At the transition-state theory on r2SCAN+rVV10 level, bis(2,4-dimethylpentadienyl)ruthenium adsorbed on a-TiO$_{2}$ (4.1 OH/nm²) (1.46 nm² surface unit cell, gas-phase pressure of 10 Pa) (remark: not checked against measurements; one patch of a glass that a learned potential made) shows a log10 of the equilibrium fractional coverage by the intact molecule at 250 °C, ignoring reactions of -2.3.
At the transition-state theory on optB88-vdW//r2SCAN+rVV10 level, H2 adsorbed on amorphous HfO$_{2}$ with 6.7 OH/nm², functionalized by O-H* + MoO$_{2}$Cl$_{2}$ → O-MoO$_{2}$Cl* + HCl (1.19 nm² surface unit cell, gas-phase pressure of 10 Pa) (remark: not checked against measurements; one patch of a glass that a learned potential made) shows a log10 of the equilibrium fractional coverage by the intact molecule at 250 °C, ignoring reactions of -7.2.
According to transition-state theory on rev-vdW-DF2//r2SCAN+rVV10, MoCl5 adsorbed on a full inhibitor layer of butyltrihydroxysilane (bound by Si(nBu)(OH)3 → SiC4H11O3* + ½ H2; 5.4 per nm²), less one molecule per cell, on W (110), bare (1.48 nm² surface unit cell, gas-phase pressure of 10 Pa) (remark: not checked against measurements; each molecule is taken to wait as the bound ion; the adsorbed precursor is ionized, so this holds only at about one per cell; the reference layer relaxed to a lower form; with estimated vibrations) has a log10 of the equilibrium fractional coverage by the intact molecule at 400 °C, ignoring reactions of 0.0.
According to transition-state theory on r2SCAN+rVV10, MoCl5 adsorbed on a full inhibitor layer of ethanethiol (bound by EtSH → C2H5S* + ½ H2; 5.9 per nm²) on Mo (110), bare (1.54 nm² surface unit cell, gas-phase pressure of 10 Pa) (remark: not checked against measurements; each molecule is taken to wait as the bound ion; the adsorbed precursor is ionized, so this holds only at about one per cell; with estimated vibrations) has a log10 of the equilibrium fractional coverage by the intact molecule at 400 °C, ignoring reactions of 0.0.
According to transition-state theory on rev-vdW-DF2//r2SCAN+rVV10, MoCl5 adsorbed on a full inhibitor layer of acetic acid (bound by AcOH → C2H3O2* + ½ H2; 5.6 per nm²), less one molecule per cell, on clean TiN(100) surface (1.78 nm² surface unit cell, gas-phase pressure of 10 Pa) (remark: not checked against measurements; with estimated vibrations) has a log10 of the equilibrium fractional coverage by the intact molecule at 400 °C, ignoring reactions of 0.0.
At the transition-state theory on r2SCAN+rVV10 level, hexafluoroacetylacetone (enol) adsorbed on Ru (0001), bare (1.01 nm² surface unit cell, gas-phase pressure of 10 Pa) shows a log10 of the equilibrium fractional coverage by the intact molecule at 250 °C, ignoring reactions of 0.0.
According to transition-state theory on r2SCAN+rVV10, HfCl4 adsorbed on amorphous Al2O3 with 7.2 OH per nm² (1.11 nm² cell, gas at 10 Pa) (remark: not checked against measurements; includes a surface proton's move; one patch of a glass that a learned potential made; the slab has a lower form) has a log10 of the equilibrium fractional coverage by the intact molecule at 250 °C, ignoring reactions of 0.0.
According to transition-state theory on rev-vdW-DF2//r2SCAN+rVV10, tetrakis(tert-butoxo)hafnium adsorbed on a full inhibitor layer of acetylacetone (enol) (bound by Hacac + NH2* → C5H7O2* + NH3; 3.4 per nm²), less one molecule per cell, on amorphous Si$_{3}$N$_{4}$ with surface densities of 4.3 NH$_{2}$ and 4.3 NH per nm² (1.16 nm² surface unit cell, gas-phase pressure of 10 Pa) (remark: not checked against measurements; crowded by its periodic images; one patch of a glass that a learned potential made; the slab has a lower form; with estimated vibrations) has a log10 of the equilibrium fractional coverage by the intact molecule at 250 °C, ignoring reactions of -8.4.
At the transition-state theory on optB88-vdW//r2SCAN+rVV10 level, H2 adsorbed on a full inhibitor layer of acetic acid (bound by AcOH → C2H3O2* + ½ H2; 6.7 per nm²) on Cu (111), bare (1.48 nm² surface unit cell, gas-phase pressure of 10 Pa) (remark: r2SCAN+rVV10 missed its lab check on layers' densities and losses) shows a log10 of the equilibrium fractional coverage by the intact molecule at 250 °C, ignoring reactions of -9.4.
At the transition-state theory on optB88-vdW//r2SCAN+rVV10 level, phenol adsorbed on a-SiO$_{2}$ (4.1 OH/nm²) (1.45 nm² surface unit cell, gas-phase pressure of 10 Pa) (remark: not checked against measurements; one patch of a glass that a learned potential made; the reference surface relaxed to a lower form; the slab has a lower form) shows a log10 of the equilibrium fractional coverage by the intact molecule at 250 °C, ignoring reactions of -2.1.
At the transition-state theory on HSE06-D3(BJ)//r2SCAN+rVV10 level, bis(ethylcyclopentadienyl)ruthenium adsorbed on a full inhibitor layer of acetylacetone (enol) (bound by Hacac + OH* → C5H7O2* + H2O; 3.0 per nm²), less one molecule per cell, on hydroxylated monoclinic ZrO2(-111), with 4.5 bridging OH per nm² (1.33 nm² cell, gas at 10 Pa) (remark: not checked against measurements; the reference layer relaxed to a lower form; with estimated vibrations) shows a log10 of the equilibrium fractional coverage by the intact molecule at 250 °C, ignoring reactions of -4.3.
According to transition-state theory on HSE06-D3(BJ)//r2SCAN+rVV10, bis(ethylcyclopentadienyl)ruthenium adsorbed on a full inhibitor layer of (dimethylamino)trimethylsilane (bound by SiMe3(NMe2) + H* → SiC3H9* + C2H7N; 3.4 per nm²) on a-InGaZnO$_{4}$ (6.9 OH/nm²) (1.16 nm² surface unit cell, gas-phase pressure of 10 Pa) (remark: not checked against measurements; crowded by its periodic images; one patch of a glass that a learned potential made; the slab has a lower form; with estimated vibrations) has a log10 of the equilibrium fractional coverage by the intact molecule at 250 °C, ignoring reactions of -7.8.
According to transition-state theory on r2SCAN+rVV10, MoCl5 adsorbed on a full inhibitor layer of butylphosphonic acid (bound by BuPO3H2 + OH* → PC4H10O3* + H2O; 1.4 per nm²), less one molecule per cell, on amorphous WO3 with 4.1 OH per nm² (a model of tungsten's native oxide) (1.46 nm² cell, gas at 10 Pa) (remark: not checked against measurements; one patch of a glass that a learned potential made; with estimated vibrations) has a log10 of the equilibrium fractional coverage by the intact molecule at 400 °C, ignoring reactions of -6.3.
At the transition-state theory on rev-vdW-DF2//r2SCAN+rVV10 level, MoCl5 adsorbed on a full inhibitor layer of butanethiol (bound by BuSH + OH* → C4H9S* + H2O; 3.1 per nm²) on amorphous Ta2O5 with 4.7 OH per nm² (1.27 nm² cell, gas at 10 Pa) (remark: not checked against measurements; one patch of a glass that a learned potential made; other bonds change too; the slab has a lower form; with estimated vibrations) shows a log10 of the equilibrium fractional coverage by the intact molecule at 400 °C, ignoring reactions of -4.6.
At the transition-state theory on r2SCAN+rVV10 level, HfCl4 adsorbed on a full inhibitor layer of butylphosphonic acid (bound by BuPO3H2 + H* → PC4H10O3* + H2; 5.1 per nm²) on 2×1-reconstructed Si(100) with both atoms of each dimer terminated by one H apiece (1.18 nm² surface unit cell, gas-phase pressure of 10 Pa) (remark: not checked against measurements; with estimated vibrations) shows a log10 of the equilibrium fractional coverage by the intact molecule at 250 °C, ignoring reactions of -8.3.